Simulation summary

[r2SCAN on HSE06 geometries] rutile SnO2, complex formed by a gallium-on-tin substitution and an indium-on-tin substitution (GaSn–InSn), charge -1, spin 1/2, about Cs symmetry, nucleus: Sn with 6 O at 2.06 to 2.08 Å, 4.79 Å from the atom with the most spin, mean of 2 alike (remark: the isotropic part lacks core polarization): a_iso(¹¹⁹Sn) = 18.2 MHz, A_dip(¹¹⁹Sn) (A∥ = A_iso + 2A_dip) = -0.68 MHz